Calculations on zinc-blende SiSn (-4.5% biaxial strain in the (111) plane) with PET-MAD-S 1.6+D3(BJ) (machine-learned potential) (remark: without LO-TO splitting) yield a highest zone-center phonon of 370 cm⁻¹.
Calculations on rock-salt NNb with PET-MAD-S 1.6 (machine-learned potential) (remark: without LO-TO splitting) yield a highest zone-center phonon of 374 cm⁻¹.